Simulation summary

At the r²SCAN+rVV10 level, a parallel bilayer of H-WTe2 on SnS2 with its upper layer shifted 5/12 of the cell's long diagonal from AbC CaC stacking (sites lettered from the bottom, anions in capitals, strained to a common lattice, AbC AbA is at 1/3) (remark: not checked against measurements; rough, as the gap is nearly or fully closed) shows an energy relative to AbC AbA stacking of 7.60 meV per unit cell, a vertical separation between the closest atomic planes of neighboring layers of 3.391 Å and an electrostatic potential of the top vacuum region relative to the bottom one of 165.6 mV.

At the r²SCAN molecular dynamics level, the O primary knock-on atom (PKA) in HfO2 (monoclinic baddeleyite structure, axes a < b < c, β = 99°, bonded to 3 Hf, 192-atom cell at 0 K, kicked along [1 -0.98 0.34], 17° from pointing at a bonded neighbour, on a line that passes 0.6 Å from the Hf atom 2.0 Å ahead, one trajectory after a recoil of 42.8 eV) (remark: the pseudopotentials are a few % off in the closest collision) shows an E_pot(t = 27.67 fs) − E_pot(perfect crystal) of 21.86 eV, an E_pot(t = 41.05 fs) − E_pot(perfect crystal) of 18.09 eV, an E_pot(t = 62.67 fs) − E_pot(perfect crystal) of 25.34 eV, an E_pot(t = 94.01 fs) − E_pot(perfect crystal) of 25.69 eV, an E_pot(t = 140.43 fs) − E_pot(perfect crystal) of 23.26 eV and an E_pot(t = 208.37 fs) − E_pot(perfect crystal) of 18.91 eV.

According to RPBE on r²SCAN geometries, the Re_{Ta} defect in Ta4N3 [I4/mmm] (vacancy-ordered rock-salt structure, the lowest of the inequivalent sites) (remark: not checked against measurements) has a solution energy of Re relative to bulk Re and bulk Ta of 2.18 eV.

At the r²SCAN ΔSCF on r²SCAN+rVV10 geometries level, an O atom (in O3Ru; bonded to Ru, and to Si of the surface) of reacted RuO4 (split into ORu (on Ge and Si), 2 × O (on Ge and Si) and O (on Si)) on clean, dimerized Si0.5Ge0.5(100) with p(2x2) dimer buckling (coverage 0.82 per nm²) (remark: not checked against measurements; one random arrangement of the alloy; other products may be lower) shows a chemical shift ΔEb of the oxygen 1s binding energy relative to oxygen bonded to ruthenium in RuO4 vapour of -5.18 eV, an initial-state component of the O 1s binding energy shift with respect to O bound to Ru in gaseous RuO4 of -3.21 eV and a final-state term of ΔBE(O 1s) vs. gas-phase RuO4 (reference O bonded to Ru) of -1.97 eV.

At the B3LYP-D4/C-PCM level, the third transition state in the aqueous cleavage of the Sn-O bond of Sn(OH)3-OSn(OH)3 (a cluster model of SnO2) by HF2⁻ (6 further explicit waters, etchant at 1 mol/L, a path on which the metal first binds the new group; at this point: H transfer) shows a Sn–O distance to the leaving group of 2.281 Å and an imaginary frequency (absolute value) of 655 cm⁻¹.

At the RPBE on PBEsol geometries level, Os on Pt's site at the 1/2⟨110⟩ 60° dislocation in Pt [Fm-3m] (Burgers vector 1/2⟨110⟩, line along ⟨110⟩, glide plane (111), one defect per 8.3 Å of line) (remark: the same calculation in r2SCAN missed its lab check in other metals; only the best place tried, as it's hardly bound or is repelled) shows a dislocation binding energy Eb (Eb > 0 means attraction) of 0.00 eV.

According to DFT (r2SCAN), an additional calcium atom in the amorphous In2O3 matrix (charge +2, mean over cells) (remark: a learned potential made the glass) has an atoms-in-molecules charge of Ca in the pre-migration state of 1.58 e, a net spin moment at the start of migration of 0.0 μ_B, a distance between Ca and the closest neighboring atom in the initial configuration for migration of 2.23 Å and an E_strain of the glass (initial state of migration) of 2.98 eV.

According to r²SCAN+rVV10 on rev-vdW-DF2 geometries, an ordered monolayer of the phosphonic acid C10H6F17O3P (R-PO(OH)2 → RPO3H* + H*, R = 1H,1H,2H,2H-perfluorodecyl, H* on a surface anion) on bare rutile TiO2(110) (remark: not checked against measurements; sensitive to the slab's thickness; a small difference, which magnifies errors) has a differential reaction energy per molecule from 2.09 to 2.61 molecules/nm² (negative = favorable) of -3.3 eV and a differential reaction energy per molecule from 2.61 to 3.49 molecules/nm² (negative = favorable) of -1.5 eV.

According to HSE06-D3//r²SCAN+rVV10, SiMe2(NMe2)2 adsorbed on a free monolayer of WS2 (coverage 0.72 per nm², intact) (remark: not checked against measurements) has a ΔE_ads (negative means binding) of -0.79 eV.

At the DFT (r2SCAN) level, an O atom (bonded to 1 In, 1 Ga and 2 Zn; 3.00 Å from the defect) at an O vacancy with one H 2.3 Å away (charge -1; as H on metal; the missing O was bonded to 1 In, 1 Ga and 1 Zn; the metals nearest to the vacant site are Ga at 1.6 Å, In at 1.8 Å, Zn at 2.6 Å, Zn at 2.9 Å and Ga at 3.4 Å) in amorphous In-Ga-Zn oxide (In:Ga:Zn = 2:1:1) (remark: such values missed their lab check; a learned potential made the glass; metals trap two of the electrons, and in HSE06 such forms are almost never as stable as charge +1; the sign means little, as η is near 1) shows a C_Q (e²qQ/h) of ¹⁷O of 2.66 MHz and a η (EFG) of 0.99.

According to LAK on r²SCAN geometries, an O atom (bonded to 2 In and 1 Ga; 3.74 Å from the defect) at an O vacancy (charge 0; the missing O was bonded to 2 In, 1 Ga and 1 Zn; nearest metals Zn at 1.7 Å, Ga at 2.0 Å, In at 2.4 Å, In at 2.6 Å and Ga at 3.2 Å) in amorphous oxide with a metal composition of In:Ga:Zn = 4:1:1 (remark: such values missed their lab check; a learned potential made the glass) has a C_Q (e²qQ/h) of ¹⁷O of 3.31 MHz.

According to rev-vdW-DF2, the surface dissociation step SiF2I2* + * → SiF2I* + I* on Si/Ti-terminated Ti5Si3(0001) (remark: this method missed its lab check; the program warned about an electronic state; an adsorbate has partly split; it probably has a faster way to split) has an Ea from the adsorbed reactant of 0.15 eV.